Calculated properties

| compound | symmetry | case | theory | remark | result |
|---|---|---|---|---|---|
| Sn3Ge2 | Imm2 | under an applied pressure of 0.5 GPa | DFT (PBEsol) | - | density of states within about 0.2 eV of the Fermi level 0.102 states/eV per atom |
| InGa3AsSb3 | R3m | -4.5% biaxial strain parallel to (0001), zero out-of-plane strain | HSE06 hybrid DFT | - | density of states within about 0.2 eV of the Fermi level 0.028 states/eV per atom; energy relative to the unstrained cell 52.77 meV/atom; mean in-plane stress, positive in tension -7.182 GPa |
| TiWAl | Cmcm | - | r2SCAN+SOC | - | density of states within about 0.2 eV of the Fermi level 0.640 states/eV per atom |
| MoPd4 | I4/m | (001) biaxial strain, ε = +3% | r2SCAN meta-GGA | - | density of states within about 0.2 eV of the Fermi level 0.759 states/eV per atom; energy relative to the unstrained cell 16.12 meV/atom; mean in-plane stress, positive in tension 5.381 GPa |
| BaPdAgGa | R3m | - | HISS+SOC | - | density of states within about 0.2 eV of the Fermi level 0.449 states/eV per atom; mean Fermi velocity 6.712 10⁵ m/s |
| Ti3S2Te4 | P3m1 | at 6 GPa | r2SCAN+rVV10 | doubtful: the average over energy may be far from the value at the Fermi level itself, and can even change the other way | density of states within about 0.2 eV of the Fermi level 0.391 states/eV per atom |
| Ag2CuSbTe4 | I-42m | uniaxial [100] strain of +2% | WC | - | density of states within about 0.2 eV of the Fermi level 0.448 states/eV per atom |
| BaAuO2 | P6_3/mmc | shear strain of +3.38% between the [0001] and [11-20] directions | DFT (PBEsol) | - | density of states within about 0.2 eV of the Fermi level 1.453 states/eV per atom; energy relative to the unstrained cell 0.520 meV/atom; shear stress 0.218 GPa |
| ZrPt2Cu | I4/mmm | - | vdW-DF3-opt2 | - | density of states within about 0.2 eV of the Fermi level 0.389 states/eV per atom; mean Fermi velocity 5.456 10⁵ m/s |
| ZrSe | P6_3/mmc | - | HSE06 hybrid DFT | - | density of states within about 0.2 eV of the Fermi level 0.224 states/eV per atom |
| NiCuAs | P4/nmm | in the NiZnAs lattice | r2SCAN meta-GGA | - | density of states within about 0.2 eV of the Fermi level 0.701 states/eV per atom; Drude plasma energy (mean over directions) 5.475 eV; Drude plasma energy (in the basal plane) 5.705 eV; Drude plasma energy (along c) 4.984 eV; resistivity times mean free path, ρλ (mean over directions) 8.491 10⁻¹⁶ Ω m²; resistivity times mean free path, ρλ (in the basal plane) 8.168 10⁻¹⁶ Ω m² |
| AuAgIn | F-43m | - | BEEF-vdW | - | density of states within about 0.2 eV of the Fermi level 0.430 states/eV per atom; mean Fermi velocity 10.01 10⁵ m/s |
| Ti2MoZn3 | P4/mmm | - | DFT (PBEsol) | - | density of states within about 0.2 eV of the Fermi level 0.833 states/eV per atom; Drude plasma energy (mean over directions) 4.594 eV; Drude plasma energy (in the basal plane) 5.192 eV; Drude plasma energy (along c) 3.066 eV; resistivity times mean free path, ρλ (mean over directions) 9.301 10⁻¹⁶ Ω m²; resistivity times mean free path, ρλ (in the basal plane) 7.699 10⁻¹⁶ Ω m² |
| Cu3Zn2Al | Cmmm | - | DFT-LDA | - | density of states within about 0.2 eV of the Fermi level 0.201 states/eV per atom |
| CoNi2Ga | P4/mmm | - | WC | - | density of states within about 0.2 eV of the Fermi level 1.170 states/eV per atom; mean Fermi velocity 1.902 10⁵ m/s; spin polarisation near the Fermi level -75.76 %; largest spin moment on one atom 1.330 μB |
| Hf2TiSe3Te3 | P3m1 | - | N12-SX | - | density of states within about 0.2 eV of the Fermi level 0.150 states/eV per atom |
| TiTa3N4 | P-6m2 | on the lattice of TiMo3N4 | DFT-LDA | - | density of states within about 0.2 eV of the Fermi level 0.424 states/eV per atom |
| FeCo2Zn | Fm-3m | - | DFT (PBEsol) | - | density of states within about 0.2 eV of the Fermi level 0.725 states/eV per atom; mean Fermi velocity 2.541 10⁵ m/s; spin polarisation near the Fermi level -45.42 %; shear modulus (Hill average) 84.14 GPa; Young's modulus (Hill average) 222.2 GPa; elastic constant C11 249.0 GPa |
| NiAg2In | I4/mmm | - | HISS | - | density of states within about 0.2 eV of the Fermi level 0.288 states/eV per atom |
| Ti4NbCo5 | P4/mmm | - | DFT (PBEsol) | - | density of states within about 0.2 eV of the Fermi level 0.969 states/eV per atom; spin polarisation near the Fermi level 14.97 %; largest spin moment on one atom 0.815 μB |
| Hf2RhAu | P4/mmm | - | r2SCAN+SOC | - | density of states within about 0.2 eV of the Fermi level 0.797 states/eV per atom; mean Fermi velocity 4.701 10⁵ m/s |
| Mo2PdTe3Se3 | R3 | - | r2SCAN+rVV10 | - | density of states within about 0.2 eV of the Fermi level 0.468 states/eV per atom; spin polarisation near the Fermi level 76.84 %; largest spin moment on one atom 1.769 μB |
| Ca4In | I4/m | - | TM | doubtful | density of states within about 0.2 eV of the Fermi level 0.907 states/eV per atom |
| Ca2IrNi | R3m | in the Sr2IrNi lattice | DFT-LDA | - | density of states within about 0.2 eV of the Fermi level 0.963 states/eV per atom; mean Fermi velocity 2.348 10⁵ m/s |
| W2Rh2CuAl3 | P4mm | - | DFT (PBEsol) | - | density of states within about 0.2 eV of the Fermi level 0.515 states/eV per atom; shear modulus (Hill average) 93.29 GPa; Young's modulus (Hill average) 241.6 GPa; elastic constant C11 260.9 GPa; elastic constant C12 190.8 GPa; elastic constant C13 133.0 GPa |
| Hf2CCd | R3m | - | r2SCAN+rVV10 | - | density of states within about 0.2 eV of the Fermi level 0.488 states/eV per atom; mean Fermi velocity 4.200 10⁵ m/s |
| V4GaGe | P4/mmm | (001) biaxial strain, ε = +2% | DFT-LDA | - | density of states within about 0.2 eV of the Fermi level 0.811 states/eV per atom; energy relative to the unstrained cell 11.31 meV/atom; mean in-plane stress, positive in tension 6.319 GPa |
| TaNb2Rh3 | P4/mmm | - | DFT (PBEsol) | - | density of states within about 0.2 eV of the Fermi level 0.793 states/eV per atom; shear modulus (Hill average) 89.15 GPa; Young's modulus (Hill average) 238.9 GPa; elastic constant C11 400.3 GPa; elastic constant C12 146.9 GPa; elastic constant C13 183.9 GPa |
| delta-Al3Ni2 | - | shear strain of +1.5% between the [0001] and [11-20] directions | r2SCAN meta-GGA | - | density of states within about 0.2 eV of the Fermi level 0.234 states/eV per atom; energy relative to the unstrained cell 0.919 meV/atom; shear stress 1.484 GPa |
| SrTiPd2Al | I-4m2 | in the SrScPd2Al lattice | DFT-LDA | - | density of states within about 0.2 eV of the Fermi level 1.223 states/eV per atom |
| LaRhGe | P-6m2 | - | optPBE-vdW | - | density of states within about 0.2 eV of the Fermi level 0.904 states/eV per atom; mean Fermi velocity 3.498 10⁵ m/s |
| Ti3MoRu2 | Cmmm | - | DFT (PBEsol) | - | density of states within about 0.2 eV of the Fermi level 0.749 states/eV per atom; shear modulus (Hill average) 89.50 GPa; Young's modulus (Hill average) 236.0 GPa; Poisson's ratio (Hill average) 0.319; longitudinal speed of sound in a polycrystal 6.309 km/s; transverse speed of sound in a polycrystal 3.256 km/s |